Simulation summary

Rh atom occupying an Ru site in amorphous Ru80P20, mean of the per-site values by r2SCAN (remark: not checked against measurements; a learned potential made the glass) => substitution energy (against bulk Rh and bulk Ru) -0.20 eV
one W atom filling a monovacancy 4.1 Å beneath the Cu(111) surface by BEEF-vdW on rescaled rev-vdW-DF2 geometries (remark: the same calculation in rev-vdW-DF2 missed its lab check on pure metals) => substitution energy (W taken from solid W, Cu returned to solid Cu) 2.24 eV
one nitrogen atom incorporated substitutionally on the silicon sublattice of TiSi2 (C54 phase) 0.5 Å below the Si/Ti-terminated (131) surface, axis convention a < b < c by rev-vdW-DF2 (remark: this method missed its lab check on pure metals; metastable, as a structure with a displaced host atom lies lower) => substitution energy (N taken from gaseous NH3 minus 3/2 H2, Si returned to solid Si) 0.91 eV, segregation energy (from the like site 4.6 Å deep, negative if this site is favored) -1.63 eV
substitutional In (Si site, 2.6 Å deep) in Si-terminated RhSi(011) (MnP prototype), b < a < c setting by rev-vdW-DF2 (remark: this method missed its lab check on pure metals) => substitution energy (In taken from gaseous InH3 minus 3/2 H2, Si returned to solid Si) -0.41 eV, segregation energy (from the like site 4.2 Å deep, negative if this site is favored) -0.35 eV
single Sn-for-Si substitution in the terminating Si plane of TaSi2(10-12) by RPBE on rescaled rev-vdW-DF2 geometries (remark: the same calculation in rev-vdW-DF2 missed its lab check on pure metals) => substitution energy (Sn taken from solid α-Sn, Si returned to solid Si) -0.02 eV, segregation energy (from the like site 4.2 Å deep, negative if this site is favored) -1.83 eV
C in place of one Co atom in the top plane of the ferromagnetic Co(0001) surface, C displaced from the lattice site after relaxation by BEEF-vdW on rescaled rev-vdW-DF2 geometries (remark: the same calculation in rev-vdW-DF2 missed its lab check on pure metals) => substitution energy (C taken from gaseous CH4 minus 2 H2, Co returned to ferromagnetic solid Co) 3.01 eV, segregation energy (from the like site 4.0 Å deep, negative if this site is favored) -0.71 eV
one Al atom replacing one Si atom 4.5 Å under the Si-terminated (011) face of IrSi, b < a < c setting by r2SCAN+rVV10 on rescaled rev-vdW-DF2 geometries (remark: the same calculation in rev-vdW-DF2 missed its lab check on pure metals) => substitution energy (Al taken from solid Al, Si returned to solid Si) 0.31 eV
N in place of one Ta atom 3.3 Å below the N-terminated ε-TaN(10-11) surface, N displaced from the lattice site after relaxation by rev-vdW-DF2 (remark: this method missed its lab check on pure metals) => substitution energy (N taken from gaseous NH3 minus 3/2 H2, Ta returned to solid Ta) 5.92 eV
Si atom occupying an Ta site in amorphous TaN, mean of the per-site values by RPBE on r2SCAN geometries (remark: not checked against measurements; a learned potential made the glass) => substitution energy (against bulk Si and bulk Ta) 1.58 eV
one Mo atom replacing one Sc atom 4.8 Å under the Sc-terminated (010) face of ScSi, axes c < a < b by RPBE on rescaled rev-vdW-DF2 geometries (remark: the same calculation in rev-vdW-DF2 missed its lab check on pure metals; run without spin, though it may be magnetic) => substitution energy (Mo taken from solid Mo, Sc returned to solid Sc) 1.45 eV
substitutional Sb at the Si site 3.0 Å below the Co/Si-terminated CoSi(100) surface by rev-vdW-DF2 (remark: this method missed its lab check on pure metals; the clean slab may be magnetic) => substitution energy (Sb taken from gaseous SbH3 minus 3/2 H2, Si returned to solid Si) 1.03 eV
substitutional Mo at the Rh site 4.3 Å below the Al/Rh-terminated RhAl(110) surface by RPBE on rescaled rev-vdW-DF2 geometries (remark: the same calculation in rev-vdW-DF2 missed its lab check on pure metals) => substitution energy (Mo taken from solid Mo, Rh returned to solid Rh) 2.58 eV
Al_Zr in ZrSi2(021) (Si-terminated, site depth 4.3 Å), axes c < a < b by r2SCAN+rVV10 on rescaled rev-vdW-DF2 geometries (remark: the same calculation in rev-vdW-DF2 missed its lab check on pure metals) => substitution energy (Al taken from solid Al, Zr returned to solid Zr) 4.21 eV
Ta-substituted Rh(100) (one host atom replaced in the top layer) by BEEF-vdW on rescaled rev-vdW-DF2 geometries (remark: the same calculation in rev-vdW-DF2 missed its lab check on pure metals) => substitution energy (Ta taken from solid Ta, Rh returned to solid Rh) -1.25 eV, segregation energy (from the like site 3.7 Å deep, negative if this site is favored) 0.63 eV
substitutional F at the Si site 4.9 Å below the Ni/Si-terminated NiSi(111) surface, b < a < c setting by r2SCAN+rVV10 on rescaled rev-vdW-DF2 geometries (remark: the same calculation in rev-vdW-DF2 missed its lab check on pure metals) => substitution energy (F taken from gaseous HF minus ½ H2, Si returned to solid Si) 2.66 eV
one Ge atom replacing one Si atom 4.6 Å under the Si-terminated (111) face of NiSi2 by RPBE on rescaled rev-vdW-DF2 geometries (remark: the same calculation in rev-vdW-DF2 missed its lab check on pure metals) => substitution energy (Ge taken from solid Ge, Si returned to solid Si) 0.45 eV
Co in place of one Ru atom 2.1 Å below the Ru(0001) surface by rev-vdW-DF2 (remark: this method missed its lab check on pure metals; its moment differs between functionals, so its structure may too) => substitution energy (Co taken from ferromagnetic solid Co, Ru returned to solid Ru) 0.41 eV
one As atom filling a single Cu vacancy 1.0 Å beneath the Al-terminated (001) facet of CuAl2 (θ), As displaced from the lattice site after relaxation by RPBE on rescaled rev-vdW-DF2 geometries (remark: the same calculation in rev-vdW-DF2 missed its lab check on pure metals) => substitution energy (As taken from gaseous AsH3 minus 3/2 H2, Cu returned to solid Cu) -0.73 eV, segregation energy (from the like site 3.5 Å deep, negative if this site is favored) -1.74 eV
one Sb atom filling a monovacancy 4.4 Å beneath the Mo(110) surface by rev-vdW-DF2 (remark: this method missed its lab check on pure metals) => substitution energy (Sb taken from gaseous SbH3 minus 3/2 H2, Mo returned to solid Mo) -0.66 eV
Si-terminated tetragonal WSi2(112) surface with one Si atom at 2.5 Å depth replaced by Ta by BEEF-vdW on rescaled rev-vdW-DF2 geometries (remark: the same calculation in rev-vdW-DF2 missed its lab check on pure metals) => substitution energy (Ta taken from solid Ta, Si returned to solid Si) 1.28 eV, segregation energy (from the like site 4.4 Å deep, negative if this site is favored) -0.30 eV
one Al atom filling a monovacancy 4.4 Å beneath the Ir(111) surface by RPBE on rescaled rev-vdW-DF2 geometries (remark: the same calculation in rev-vdW-DF2 missed its lab check on pure metals) => substitution energy (Al taken from solid Al, Ir returned to solid Ir) -1.32 eV
H_Mo defect 1.1 Å beneath the Si-terminated surface of tetragonal MoSi2(112), H sits at the side of the vacancy, whose formation is included by r2SCAN+rVV10 on rescaled rev-vdW-DF2 geometries (remark: the same calculation in rev-vdW-DF2 missed its lab check on pure metals; metastable, as the impurity lies lower away from the site) => substitution energy (H taken from gaseous ½ H2, Mo returned to solid Mo) 3.33 eV, segregation energy (from the like site 5.0 Å deep, negative if this site is favored) -0.95 eV
one S atom filling a monovacancy 2.2 Å beneath the Ta(110) surface by RPBE on rescaled rev-vdW-DF2 geometries (remark: the same calculation in rev-vdW-DF2 missed its lab check on pure metals) => substitution energy (S taken from gaseous H2S minus H2, Ta returned to solid Ta) 0.55 eV, segregation energy (from the like site 4.6 Å deep, negative if this site is favored) -0.13 eV
one chlorine atom incorporated on the platinum sublattice of PtSi at 4.0 Å below the silicon-terminated (011) face, chlorine atom shifts off its nominal site on relaxing, crystal axes b < a < c by RPBE on rescaled rev-vdW-DF2 geometries (remark: the same calculation in rev-vdW-DF2 missed its lab check on pure metals; metastable, as a structure with a displaced host atom lies lower) => substitution energy (Cl taken from gaseous HCl minus ½ H2, Pt returned to solid Pt) 4.92 eV
single Ag-for-Al substitution in the terminating Al plane of RuAl(100) by r2SCAN+rVV10 on rescaled rev-vdW-DF2 geometries (remark: the same calculation in rev-vdW-DF2 missed its lab check on pure metals) => substitution energy (Ag taken from solid Ag, Al returned to solid Al) 1.65 eV, segregation energy (from the like site 5.8 Å deep, negative if this site is favored) -2.07 eV
one indium atom incorporated on the aluminum sublattice of Al3Sc at 2.5 Å below the Al/Sc-terminated (111) face by RPBE on rescaled rev-vdW-DF2 geometries (remark: the same calculation in rev-vdW-DF2 missed its lab check on pure metals) => substitution energy (In taken from gaseous InH3 minus 3/2 H2, Al returned to solid Al) -1.27 eV, segregation energy (from the like site 4.9 Å deep, negative if this site is favored) -0.05 eV
Ni in place of one Ti atom 4.0 Å below the Al-terminated Al3Ti(110) surface by BEEF-vdW on rescaled rev-vdW-DF2 geometries (remark: the same calculation in rev-vdW-DF2 missed its lab check on pure metals) => substitution energy (Ni taken from ferromagnetic solid Ni, Ti returned to solid Ti) 0.78 eV
one B atom replacing one Si atom 0.4 Å under the Si-terminated (10-12) face of NbSi2, B displaced from the lattice site after relaxation by rev-vdW-DF2 (remark: this method missed its lab check on pure metals) => substitution energy (B taken from gaseous BH3 minus 3/2 H2, Si returned to solid Si) -0.17 eV, segregation energy (from the like site 4.1 Å deep, negative if this site is favored) -0.75 eV
one tantalum atom incorporated on the aluminum sublattice of CoAl at 2.1 Å below the Al/Co-terminated (110) face by RPBE on rescaled rev-vdW-DF2 geometries (remark: the same calculation in rev-vdW-DF2 missed its lab check on pure metals) => substitution energy (Ta taken from solid Ta, Al returned to solid Al) 0.24 eV, segregation energy (from the like site 4.1 Å deep, negative if this site is favored) -0.39 eV
Zn-substituted Pd(100) (one host atom replaced in the top layer) by rev-vdW-DF2 (remark: this method missed its lab check on pure metals) => substitution energy (Zn taken from solid Zn, Pd returned to solid Pd) -1.42 eV, segregation energy (from the like site 3.9 Å deep, negative if this site is favored) 0.05 eV
single Hf-for-Al substitution in the surface plane of IrAl(110) with mixed Al/Ir termination by rev-vdW-DF2 (remark: this method missed its lab check on pure metals) => substitution energy (Hf taken from solid Hf, Al returned to solid Al) -0.39 eV, segregation energy (from the like site 4.4 Å deep, negative if this site is favored) -0.63 eV
Ru in place of one Ni atom in the top plane of the ferromagnetic Ni(100) surface by RPBE on rescaled rev-vdW-DF2 geometries (remark: the same calculation in rev-vdW-DF2 missed its lab check on pure metals) => substitution energy (Ru taken from solid Ru, Ni returned to ferromagnetic solid Ni) 0.66 eV, segregation energy (from the like site 5.2 Å deep, negative if this site is favored) 0.22 eV